iridium (No. 225), random distribution of Ar on the Ir sublattice, 2.9 for every 100 atomic sites of the perfect crystal; PBEsol; d_min(Ar–Ar) 2.52 angstrom; closest Ar···Ir contact 2.69 angstrom; d_min(Ir–Ir) 2.57 angstrom